1. Mg11HgB18O39 [P3m1]: r2SCAN+U, scaled to measurement photoluminescence (PL) emission energy of divalent manganese from r2SCAN with a Hubbard U correction 2.32 eV
2. monoclinic double perovskite La2MgHfO6: r2SCAN+U, scaled to measurement photoluminescence (PL) emission energy of divalent manganese from r2SCAN with a Hubbard U correction 1.64 eV